Simulation summary

With r2SCAN, we obtain for interstitial hydrogen in amorphous gallium zinc oxide (Ga:Zn = 1:5) (q = -1, H attached to an O that binds Zn at 2.01 Å, 2.04 Å and 2.24 Å, with the second-nearest O 1.73 Å from H) (remark: a learned potential made the glass; this method's wavenumbers just missed their lab check) a calculated harmonic O-H stretch frequency of 3256 cm⁻¹, an O–H bond length of 0.987 angstrom and a Bader charge of H of 0.59 e.
With r2SCAN, we obtain for interstitial H in amorphous In-Ga-Zn oxide (In:Ga:Zn = 3:2:1) (charge -1, as a hydroxyl whose O is bonded to Ga at 1.96 Å, In at 2.17 Å, with the next O 2.18 Å from H) (remark: a learned potential made the glass; this method's wavenumbers just missed their lab check) a calculated harmonic O-H stretch frequency of 3620 cm⁻¹, an O–H bond length of 0.973 angstrom and a Bader charge of H of 0.59 e.
With r2SCAN, we obtain for amorphous indium gallium zinc oxide (In:Ga:Zn = 3:1:1 in atomic ratio) with interstitial hydrogen (defect charge -1, hydroxyl bridging Ga and In via its O, with bonds of 1.85 and 2.10 Å respectively, H to next O 1.75 Å) (remark: a learned potential made the glass; this method's wavenumbers just missed their lab check) a calculated harmonic O-H stretch frequency of 3089 cm⁻¹, an O–H bond length of 0.997 angstrom and a Bader charge of H of 0.65 e.
Calculations on H interstitial in amorphous InGaZnO4 (cooling rate 3 K/ps) (defect charge +1, hydroxyl bridging Ga and Zn via its O, with bonds of 1.84 and 2.02 Å respectively, H to next O 1.95 Å) with r2SCAN (remark: a learned potential made the glass; this method's wavenumbers just missed their lab check) yield a calculated harmonic O-H stretch frequency of 3380 cm⁻¹, an O–H bond length of 0.983 angstrom and a Bader charge of H of 0.63 e.
Calculations on amorphous indium gallium zinc oxide (In:Ga:Zn = 2:2:1 in atomic ratio) with interstitial hydrogen (defect charge -1, hydroxyl bridging Ga and In via its O, with bonds of 1.87 and 2.21 Å respectively, H to next O 2.04 Å) with r2SCAN (remark: a learned potential made the glass; this method's wavenumbers just missed their lab check) yield a calculated harmonic O-H stretch frequency of 3526 cm⁻¹, an O–H bond length of 0.978 angstrom and a Bader charge of H of 0.63 e.
Calculations on amorphous indium gallium zinc oxide (In:Ga:Zn = 5:1:3 in atomic ratio) with interstitial hydrogen (q = +1, O–H configuration, O bonds to In/Zn/In of 2.11/2.13/2.28 Å, second-shortest H–O distance 1.63 Å) with r2SCAN (remark: a learned potential made the glass; this method's wavenumbers just missed their lab check) yield a calculated harmonic O-H stretch frequency of 3044 cm⁻¹, an O–H bond length of 0.999 angstrom and a Bader charge of H of 0.63 e.
Calculations on interstitial H in amorphous In-Zn oxide (In:Zn = 1:5) (charge -1, as a hydroxyl whose O is bonded to Zn at 2.04 Å, In at 2.14 Å, Zn at 2.14 Å, with the next O 1.58 Å from H) with r2SCAN (remark: a learned potential made the glass; this method's wavenumbers just missed their lab check) yield a calculated harmonic O-H stretch frequency of 2686 cm⁻¹, an O–H bond length of 1.017 angstrom and a Bader charge of H of 0.61 e.
Calculations on interstitial hydrogen in amorphous indium gallium oxide (In:Ga = 2:1) (q = -1, H attached to an O that binds In at 2.17 Å, 2.21 Å and 2.34 Å, with the second-nearest O 1.62 Å from H) with r2SCAN (remark: a learned potential made the glass; this method's wavenumbers just missed their lab check) yield a calculated harmonic O-H stretch frequency of 2918 cm⁻¹, an O–H bond length of 1.007 angstrom and a Bader charge of H of 0.61 e.
Calculations on amorphous indium gallium zinc oxide (In:Ga:Zn = 2:1:1 in atomic ratio) with interstitial hydrogen (defect charge +1, hydroxyl bridging Ga and In via its O, with bonds of 1.87 and 2.17 Å respectively, H to next O 1.87 Å) with r2SCAN (remark: a learned potential made the glass; this method's wavenumbers just missed their lab check) yield a calculated harmonic O-H stretch frequency of 3404 cm⁻¹, an O–H bond length of 0.983 angstrom and a Bader charge of H of 0.61 e.
Calculations on amorphous indium gallium zinc oxide (In:Ga:Zn = 2:3:1 in atomic ratio) with interstitial hydrogen (-1 charge state, OH with O bonded to Zn (1.94 Å) and In×2 (2.05/2.52 Å), d(H···O) = 1.68 Å to the next O) with r2SCAN (remark: a learned potential made the glass; this method's wavenumbers just missed their lab check) yield a calculated harmonic O-H stretch frequency of 2922 cm⁻¹, an O–H bond length of 1.004 angstrom and a Bader charge of H of 0.63 e.
With r2SCAN, we obtain for interstitial H in amorphous In-Ga-Zn oxide (In:Ga:Zn = 10:1:1) (charge +1, as a hydroxyl whose O is bonded to In at 2.16 Å, In at 2.33 Å, In at 2.59 Å, with the next O 1.73 Å from H) (remark: a learned potential made the glass; this method's wavenumbers just missed their lab check) a calculated harmonic O-H stretch frequency of 3133 cm⁻¹, an O–H bond length of 0.996 angstrom and a Bader charge of H of 0.61 e.
Calculations on amorphous indium gallium zinc oxide (In:Ga:Zn = 1:1:4 in atomic ratio) with interstitial hydrogen (defect charge +1, hydroxyl bridging Zn and In via its O, with bonds of 2.07 and 2.22 Å respectively, H to next O 1.59 Å) with r2SCAN (remark: a learned potential made the glass; this method's wavenumbers just missed their lab check) yield a calculated harmonic O-H stretch frequency of 3030 cm⁻¹, an O–H bond length of 0.998 angstrom and a Bader charge of H of 0.61 e.